When Heusler TiPd2Sn [Fm-3m] is calculated with PBEsol (remark: doubtful: the cell is unstable against strain in DFT), the elastic constant C11 is 151.7 GPa, the elastic constant C12 is 176.0 GPa and the elastic constant C44 is 74.13 GPa.

We ran PBEsol on TaCu2Ga3 [P4/mmm] (remark: doubtful: the cell is unstable against strain in DFT) and found that its elastic constant C11 is 210.3 GPa, its elastic constant C12 is 89.08 GPa, its elastic constant C13 is 108.5 GPa, its elastic constant C33 is 149.7 GPa and its elastic constant C44 is -48.35 GPa.

When tetragonal Zr₄NiPd [I422, no. 97] is calculated with EAM (force field), the elastic constant C11 is 128.4 GPa, the elastic constant C12 is 130.2 GPa, the elastic constant C13 is 102.2 GPa, the elastic constant C33 is 160.3 GPa and the elastic constant C44 is 38.16 GPa.

We ran EAM (force field) on tetragonal TiCuAl₄ [P4/mmm, no. 123] (remark: doubtful: it relaxed to a cell whose proportions differ from the given one's by over 8%) and found that its elastic constant C11 is 59.83 GPa, its elastic constant C12 is 112.7 GPa, its elastic constant C13 is 72.51 GPa, its elastic constant C33 is 88.69 GPa and its elastic constant C44 is 9.04 GPa.

When tetragonal VCo₂Zn [P4/mmm, no. 123] is calculated with PBEsol (remark: doubtful: the cell is unstable against strain in DFT), the elastic constant C11 is 234.1 GPa, the elastic constant C12 is 258.6 GPa, the elastic constant C13 is 160.1 GPa, the elastic constant C33 is 283.3 GPa and the elastic constant C44 is 88.76 GPa.

We ran PET-OMAD-S (machine-learned potential) on rhombohedral Ti₂Pt₂GeC [R3m, no. 160] (remark: doubtful: the cell is unstable against strain in DFT) and found that its elastic constant C11 is 225.1 GPa, its elastic constant C12 is 154.2 GPa, its elastic constant C13 is 137.1 GPa, its elastic constant C33 is 245.9 GPa and its elastic constant C44 is -78.36 GPa.

We ran PET-OMat-S (machine-learned potential) on trigonal MgPd₃Ni₂ [P-3m1, no. 164] and found that its elastic constant C11 is 244.8 GPa, its elastic constant C12 is 116.0 GPa, its elastic constant C13 is 78.83 GPa, its elastic constant C33 is 264.8 GPa and its elastic constant C44 is 29.80 GPa.

When trigonal CsGeSbCl₆ [P312, no. 149] is calculated with LDA, the elastic constant C11 is 25.28 GPa, the elastic constant C12 is 22.24 GPa, the elastic constant C13 is 14.20 GPa, the elastic constant C33 is 13.84 GPa and the elastic constant C44 is 8.29 GPa.

When Ag2Cu2InSn [I4mm] is calculated with MACE-MPA-0 (machine-learned potential), the elastic constant C11 is 80.24 GPa, the elastic constant C12 is 42.66 GPa, the elastic constant C13 is 55.50 GPa, the elastic constant C33 is 113.3 GPa and the elastic constant C44 is -2.00 GPa.

When rhombohedral Cs₃RhF₆ [R-3, no. 148] is calculated with LDA, the elastic constant C11 is 58.16 GPa, the elastic constant C12 is 41.29 GPa, the elastic constant C13 is 33.55 GPa, the elastic constant C33 is 51.91 GPa and the elastic constant C44 is 11.45 GPa.

We ran PBEsol on hexagonal Pt₂AsTe [P-6m2, no. 187] (remark: doubtful: the cell is unstable against strain in DFT) and found that its elastic constant C11 is 164.6 GPa, its elastic constant C12 is 139.1 GPa, its elastic constant C13 is 125.1 GPa, its elastic constant C33 is 224.2 GPa and its elastic constant C44 is -21.41 GPa.

When Fr3ScF6 [I4/m] is calculated with PET-MAD-S 1.6+D3(BJ) (machine-learned potential), the elastic constant C11 is 38.09 GPa, the elastic constant C12 is 27.38 GPa, the elastic constant C13 is 27.57 GPa, the elastic constant C33 is 44.04 GPa and the elastic constant C44 is -0.11 GPa.

We ran PET-OMat-S (machine-learned potential) on tetragonal Mn₂Al [I4/mcm, no. 140] (remark: not the ground state) and found that its elastic constant C11 is 68.23 GPa, its elastic constant C12 is 79.76 GPa, its elastic constant C13 is 3.98 GPa, its elastic constant C33 is 162.6 GPa and its elastic constant C44 is -42.42 GPa.

When YCuO3 [R-3c] is calculated with PBEsol (remark: doubtful: the cell is unstable against strain in DFT), the elastic constant C11 is 67.00 GPa, the elastic constant C12 is 404.7 GPa, the elastic constant C13 is 130.0 GPa, the elastic constant C33 is 254.8 GPa and the elastic constant C44 is 62.35 GPa.

We ran MACE-MPA-0 (machine-learned potential) on cubic TiIrRhGa [F-43m, no. 216] (remark: doubtful: the cell is unstable against strain in DFT) and found that its elastic constant C11 is 215.9 GPa, its elastic constant C12 is 220.7 GPa and its elastic constant C44 is 100.7 GPa.

When LiLaS2 [R3m] is calculated with PET-MAD-S 1.6 (machine-learned potential) (remark: doubtful: the cell is unstable against strain in DFT), the elastic constant C11 is 77.35 GPa, the elastic constant C12 is 21.89 GPa, the elastic constant C13 is 3.91 GPa, the elastic constant C33 is 64.06 GPa and the elastic constant C44 is -51.44 GPa.

We ran PET-MAD-S 1.6+D3(BJ) (machine-learned potential) on cubic SrNbOsGa [F-43m, no. 216] (remark: doubtful: the cell is unstable against strain in DFT) and found that its elastic constant C11 is 179.9 GPa, its elastic constant C12 is 111.0 GPa and its elastic constant C44 is -10.83 GPa.

When tetragonal MgCuZn₂Se₄ [I-42m, no. 121] is calculated with HSE06, the elastic constant C11 is 49.13 GPa, the elastic constant C12 is 69.01 GPa, the elastic constant C13 is 54.03 GPa, the elastic constant C33 is 70.89 GPa and the elastic constant C44 is 19.38 GPa.

When rhombohedral MgSn₂WO₆ [R3, no. 146] is calculated with r²SCAN (remark: doubtful), the elastic constant C11 is 152.7 GPa, the elastic constant C12 is 94.88 GPa, the elastic constant C13 is 33.35 GPa, the elastic constant C33 is 142.0 GPa and the elastic constant C44 is 16.80 GPa.

When tetragonal AuCu₄ [I4/mmm, no. 139] is calculated with PET-MAD-S 1.6 (machine-learned potential) (remark: doubtful: the cell is unstable against strain in DFT), the elastic constant C11 is 124.0 GPa, the elastic constant C12 is 146.2 GPa, the elastic constant C13 is 132.6 GPa, the elastic constant C33 is 155.3 GPa and the elastic constant C44 is 83.11 GPa.

When trigonal LaAl₂LuO₆ [P3m1, no. 156] is calculated with PBEsol (remark: doubtful: the cell is unstable against strain in DFT), the elastic constant C11 is 202.1 GPa, the elastic constant C12 is 134.9 GPa, the elastic constant C13 is 66.62 GPa, the elastic constant C33 is 75.62 GPa and the elastic constant C44 is 53.77 GPa.

We ran PET-OMat-S (machine-learned potential) on rhombohedral Al₂RuGa₃ [R-3m, no. 166] (remark: doubtful: the cell is unstable against strain in DFT) and found that its elastic constant C11 is 80.72 GPa, its elastic constant C12 is 75.23 GPa, its elastic constant C13 is 94.58 GPa, its elastic constant C33 is 190.1 GPa and its elastic constant C44 is 38.92 GPa.

When YGa4AlN6 [P3m1] is calculated with PBEsol (remark: doubtful: the cell is unstable against strain in DFT), the elastic constant C11 is 291.1 GPa, the elastic constant C12 is 106.0 GPa, the elastic constant C13 is 92.95 GPa, the elastic constant C33 is 340.5 GPa and the elastic constant C44 is -69.30 GPa.

We ran PET-OMat-S (machine-learned potential) on tetragonal TiMoCu₆ [P4/mmm, no. 123] and found that its elastic constant C11 is 258.0 GPa, its elastic constant C12 is 31.19 GPa, its elastic constant C13 is 116.7 GPa, its elastic constant C33 is 232.9 GPa and its elastic constant C44 is 69.49 GPa.